[r2SCAN] SrMgSbF [P4/nmm], (101) surface, ending in Sb over MgF, from the bulk band edges: electron affinity (EA) = 3.45 eV
[r2SCAN+rVV10] In2TeSe4(101) surface [I4/m], Se-terminated, with In beneath, from the bulk band edges: electron affinity (EA) = 4.30 eV
[r2SCAN] Pb2NbO2(SeO3)2Cl [P21], (10-2) surface, ending in O (out of OSe) over Se (out of OSe) and O, from the bulk band edges: electron affinity (EA) = 4.21 eV
[HSE06] AgPd(SO4)2(112) surface [C2/m], O-terminated, with O beneath, from the bulk band edges: electron affinity (EA) = 7.06 eV
[HSE06] YSc5N6(131) surface [C2/m], YSc5N6-terminated, with YSc5N6 beneath, from the bulk band edges: electron affinity (EA) = 3.00 eV
[HSE06] Sr7Zr(BO3)6(31-42) surface [R-3], terminated by 2 O, with O beneath, from the bulk band edges: electron affinity (EA) = 0.78 eV
[r2SCAN] Gd2W4O15 [P21/c], (010) surface, ending in half a plane of O over O, O, W, O, half a plane of O and W, from the bulk band edges: electron affinity (EA) = 4.82 eV
[HSE06] monoclinic Y2O3(100) surface, YO-terminated, with O beneath, from the bulk band edges: electron affinity (EA) = -0.28 eV [experiment: Y2O3 (Ia-3): electron affinity 1.84 eV]
[r2SCAN] Ba5Ru2O10(0001) surface [P63/mmc], terminated by half a plane of O, with Ba beneath, from the bulk band edges: electron affinity (EA) = 1.51 eV
[HSE06] Tl2Se3(001) surface [C2/c], Se-terminated, with Tl beneath, from the bulk band edges: electron affinity (EA) = 3.48 eV
[HSE06] chalcopyrite BeSiN2(110) surface [I-42d], BeSiN2-terminated, with BeSiN2 beneath, from the bulk band edges: electron affinity (EA) = 2.81 eV
[r2SCAN+U] ZrVO4(001) surface [P2/c], O-terminated, with O and ZrV beneath, from the bulk band edges: electron affinity (EA) = 4.94 eV